Relaxed structures from a DFT study of these cases:
- the reaction Al* + F* + CH3OH(g) → Al(OCH3)* + HF(g) at a top Al atom (originally bonded to 3 F and 3 O) on fluorinated α-Al2O3(0001), with 10.2 F per nm²
- the reaction Al(OCH3)* + 2 F* → Al vacancy + AlF2(OCH3)(g) at a top Al atom (originally bonded to 3 F and 3 O) on fluorinated α-Al2O3(0001), with 10.2 F per nm²
- the reaction Al* + 3 F* → Al vacancy + AlF3(g) at a top Al atom (originally bonded to 3 F and 3 O) on fluorinated α-Al2O3(0001), with 10.2 F per nm²
- the reaction Al* + 3 F* + CH3OH(g) → Al vacancy + AlF2(OCH3)(g) + HF(g) at a top Al atom (originally bonded to 3 F and 3 O) on fluorinated α-Al2O3(0001), with 10.2 F per nm²
- gaseous AlF2(OCH3)
- the reaction Al* + F* + Si(CH3)3(OCH3)(g) → Al(OCH3)* + SiF(CH3)3(g) at a top Al atom (originally bonded to 3 F and 3 O) on fluorinated α-Al2O3(0001), with 10.2 F per nm²
- the reaction Al* + 3 F* + Si(CH3)3(OCH3)(g) → Al vacancy + AlF2(OCH3)(g) + SiF(CH3)3(g) at a top Al atom (originally bonded to 3 F and 3 O) on fluorinated α-Al2O3(0001), with 10.2 F per nm²
- a top Al atom (originally bonded to 3 F and 3 O) carrying 1 OCH3 (the surface has 1 F fewer) on fluorinated α-Al2O3(0001), with 10.2 F per nm²

They can include metastable forms and reference structures, such as a clean host or a free molecule. Learned potentials proposed many of the starting structures, and made any amorphous part.

A slab (Al56CF27H3O71), relaxed in r2SCAN+rVV10 with the first 42 atoms held:
158
Lattice="12.5758 0 0 -6.2879 10.891 0 0 0 30" pbc="T T F"
F 8.126 1.446 6.001
F 3.639 3.002 6.001
F -0.848 4.56 6
F 7.23 6.113 6.001
F 2.74 7.672 6
F -1.755 9.225 6
F 6.331 10.783 6
Al 0.031 0.167 7.603
Al 8.114 1.724 7.604
Al 3.624 3.28 7.603
Al -0.867 4.836 7.604
Al 7.217 6.391 7.604
Al 2.726 7.947 7.604
Al -1.766 9.503 7.603
F 8.436 0.029 8.319
F 3.944 1.584 8.319
F -0.547 3.14 8.318
F 7.538 4.697 8.318
F 3.046 6.253 8.318
F -1.445 7.808 8.318
F 6.639 9.364 8.318
O 11.106 0.622 8.385
O 1.325 1.072 8.357
O 6.614 2.178 8.385
O 9.409 2.628 8.357
O 2.123 3.734 8.385
O 4.918 4.184 8.357
O -2.368 5.29 8.385
O 0.427 5.74 8.357
O 5.716 6.846 8.385
O -4.065 7.295 8.357
O 1.225 8.402 8.385
O 4.02 8.852 8.357
O -3.267 9.957 8.384
O -0.472 10.407 8.357
Al 5.508 1.033 9.221
Al 1.017 2.589 9.221
Al 9.102 4.145 9.221
Al 4.61 5.701 9.221
Al 0.118 7.257 9.221
Al -4.372 8.813 9.221
Al 3.712 10.369 9.221
Al 2.674 0.478 9.54
Al 10.747 2.034 9.531
Al -2.727 6.692 9.543
Al 5.359 8.242 9.535
Al 0.866 9.807 9.541
Al 6.251 3.583 9.552
Al 1.765 5.134 9.55
O -0.202 1.675 10.45
O 4.298 0.11 10.478
O 6.814 0.523 10.497
O 9.608 0.901 10.459
O 2.328 2.086 10.491
O 5.124 2.453 10.487
O 7.877 3.228 10.461
O 10.412 3.645 10.482
O 0.627 4.014 10.48
O 3.385 4.778 10.47
O 5.915 5.196 10.478
O 8.714 5.572 10.476
O -1.108 6.34 10.473
O 1.419 6.752 10.488
O 4.221 7.121 10.468
O 6.99 7.886 10.459
O -3.061 8.31 10.487
O -0.268 8.687 10.48
O 2.494 9.435 10.465
O 5.02 9.85 10.466
O -4.75 10.239 10.457
Al 0.021 0.016 11.234
Al 8.09 1.577 11.294
Al 3.609 3.129 11.335
Al -0.891 4.685 11.317
Al 7.187 6.228 11.308
Al 2.712 7.767 11.297
Al -1.779 9.352 11.293
Al 0.902 2.611 11.825
Al 8.949 4.182 11.823
Al 4.47 5.686 11.831
Al -0.014 7.246 11.828
Al -4.479 8.793 11.804
Al 3.577 10.341 11.779
Al 5.387 1.057 11.861
O 11.182 0.478 12.543
O 8.387 0.141 12.64
O 1.091 0.95 12.63
O 9.193 2.53 12.604
O 4.701 4.057 12.638
O 0.202 5.605 12.641
O 5.772 6.732 12.623
O 8.306 7.158 12.636
O 1.276 8.303 12.638
O 3.795 8.701 12.64
O 6.581 9.451 12.604
O -3.204 9.857 12.626
O 3.866 1.677 12.68
O 6.705 2.054 12.677
O -0.635 3.232 12.662
O 2.189 3.602 12.665
O 7.44 4.803 12.66
O -2.305 5.145 12.677
O 2.956 6.358 12.667
O -1.519 7.922 12.67
O -0.68 10.291 12.716
Al 10.764 2.062 13.396
Al 5.443 8.307 13.543
Al 0.965 9.904 13.53
Al 2.689 0.562 13.555
Al -2.674 6.783 13.631
Al 6.3 3.672 13.682
Al 1.807 5.202 13.656
Al 6.203 10.809 13.788
Al 8.068 1.63 13.915
Al -0.959 4.663 13.94
Al 7.12 6.242 13.907
Al 2.597 7.777 13.892
Al -1.885 9.328 13.884
Al 3.543 3.122 13.956
F 7.016 0.403 14.711
O 9.652 1.136 14.73
O -0.484 1.455 14.712
F 5.1 2.743 14.743
F 8.708 5.705 14.703
O 6.8 7.795 14.732
O 5.072 9.716 14.656
F -2.273 10.814 14.732
O 2.467 1.967 14.816
O 7.728 3.119 14.816
F 0.584 4.258 14.756
O 3.193 4.663 14.784
O 6.003 5.154 14.772
O -1.314 6.207 14.783
O 1.481 6.692 14.756
F 4.162 7.25 14.811
O -3.026 8.263 14.751
F -0.338 8.845 14.84
O 2.285 9.32 14.788
O -2.014 3.49 14.929
O -4.899 10.597 14.911
Al 3.596 10.337 15.282
Al 4.487 5.556 15.522
Al -0.025 7.124 15.513
Al -4.551 8.832 15.466
Al 1.064 1.429 15.612
Al 8.946 3.964 15.757
Al 10.887 1.922 16.046
F 10.5 0.197 16.771
O 0.004 2.008 16.952
F 9.625 2.646 16.997
F 8.637 4.953 17.041
F 4.4 5.812 17.139
F -0.031 7.338 17.138
F -4.553 9.047 17.104
H 0.699 3.484 18.244
C 0.271 2.484 18.297
H 0.959 1.801 18.792
H -0.668 2.513 18.845

A slab (Al56CF27H3O71), relaxed in r2SCAN+rVV10 with the first 42 atoms held:
158
Lattice="12.5758 0 0 -6.2879 10.891 0 0 0 30" pbc="T T F"
F 8.126 1.446 6.001
F 3.639 3.002 6.001
F -0.848 4.56 6
F 7.23 6.113 6.001
F 2.74 7.672 6
F -1.755 9.225 6
F 6.331 10.783 6
Al 0.031 0.167 7.603
Al 8.114 1.724 7.604
Al 3.624 3.28 7.603
Al -0.867 4.836 7.604
Al 7.217 6.391 7.604
Al 2.726 7.947 7.604
Al -1.766 9.503 7.603
F 8.436 0.029 8.319
F 3.944 1.584 8.319
F -0.547 3.14 8.318
F 7.538 4.697 8.318
F 3.046 6.253 8.318
F -1.445 7.808 8.318
F 6.639 9.364 8.318
O 11.106 0.622 8.385
O 1.325 1.072 8.357
O 6.614 2.178 8.385
O 9.409 2.628 8.357
O 2.123 3.734 8.385
O 4.918 4.184 8.357
O -2.368 5.29 8.385
O 0.427 5.74 8.357
O 5.716 6.846 8.385
O -4.065 7.295 8.357
O 1.225 8.402 8.385
O 4.02 8.852 8.357
O -3.267 9.957 8.384
O -0.472 10.407 8.357
Al 5.508 1.033 9.221
Al 1.017 2.589 9.221
Al 9.102 4.145 9.221
Al 4.61 5.701 9.221
Al 0.118 7.257 9.221
Al -4.372 8.813 9.221
Al 3.712 10.369 9.221
Al 2.668 0.476 9.542
Al 10.751 2.03 9.536
Al 6.246 3.581 9.547
Al 1.768 5.134 9.547
Al -2.728 6.692 9.54
Al 5.358 8.246 9.541
Al 0.869 9.807 9.537
O 4.297 0.105 10.47
O 6.816 0.517 10.484
O 9.612 0.904 10.466
O -0.206 1.672 10.458
O 2.323 2.083 10.489
O 5.118 2.451 10.476
O 7.875 3.233 10.458
O 10.409 3.65 10.486
O 0.629 4.013 10.474
O 3.385 4.781 10.464
O 5.918 5.194 10.479
O 8.712 5.573 10.48
O -1.109 6.336 10.469
O 1.421 6.755 10.487
O 4.222 7.124 10.468
O 6.992 7.884 10.471
O -3.065 8.301 10.49
O -0.266 8.684 10.472
O 2.497 9.44 10.465
O 5.02 9.861 10.482
O -4.753 10.235 10.464
Al 0.027 0.018 11.277
Al 8.082 1.575 11.278
Al 3.603 3.124 11.334
Al -0.88 4.681 11.3
Al 7.184 6.226 11.305
Al 2.715 7.778 11.302
Al -1.78 9.349 11.285
Al 5.371 1.044 11.848
Al 0.901 2.603 11.834
Al 8.949 4.175 11.812
Al 4.459 5.691 11.827
Al 0.004 7.249 11.811
Al -4.49 8.797 11.817
Al 3.589 10.353 11.796
O 8.381 0.138 12.638
O 11.182 0.498 12.609
O 1.073 0.951 12.64
O 6.689 2.04 12.636
O 9.184 2.526 12.597
O 4.694 4.057 12.62
O 0.195 5.608 12.626
O 5.769 6.733 12.618
O -1.498 7.925 12.648
O 1.285 8.301 12.631
O 3.8 8.707 12.644
O 6.571 9.463 12.622
O -3.194 9.844 12.615
O 3.855 1.668 12.659
O -0.632 3.228 12.661
O 2.188 3.61 12.652
O 7.455 4.805 12.688
O -2.331 5.155 12.694
O 2.955 6.362 12.667
O 8.314 7.135 12.669
O -0.677 10.283 12.7
Al 10.757 2.08 13.442
Al 0.963 9.889 13.534
Al 2.675 0.548 13.557
Al 6.245 3.651 13.634
Al -2.624 6.812 13.574
Al 5.438 8.329 13.556
Al 1.812 5.204 13.658
Al 8.043 1.585 13.874
Al -0.928 4.668 13.912
Al 7.074 6.233 13.899
Al 2.602 7.789 13.902
Al -1.876 9.335 13.877
Al 6.207 10.841 13.876
Al 3.503 3.095 13.964
F 6.99 0.392 14.696
F 5.075 2.725 14.716
O 7.636 3.079 14.741
F 0.589 4.282 14.739
O 6.79 7.771 14.726
O -3.006 8.228 14.725
O 5.06 9.718 14.698
F -2.251 10.807 14.725
O 9.628 1.175 14.753
O 2.445 1.931 14.772
O 10.544 3.477 14.801
O 3.188 4.654 14.778
O 5.982 5.13 14.764
O -1.328 6.195 14.774
O 1.478 6.699 14.752
F 4.156 7.244 14.812
F -0.33 8.834 14.816
O 2.294 9.337 14.783
O -4.837 10.511 14.858
O -0.417 1.424 14.956
F 8.629 5.612 15.018
Al 8.94 3.923 15.423
Al -4.536 8.793 15.445
Al 3.588 10.37 15.35
Al 4.471 5.547 15.523
Al -0.03 7.112 15.516
Al 1.216 1.279 15.786
Al 10.783 1.983 16.162
O 10.343 0.304 16.882
F 9.314 3.054 16.869
F 4.47 5.844 17.133
F -0.065 7.376 17.128
F -4.579 8.779 17.09
F -0.7 2.672 17.215
F 1.389 0.999 17.385
H 5.472 9.876 17.684
C 4.732 10.6 18.027
H 11.526 0.499 18.575
H 3.986 10.116 18.654
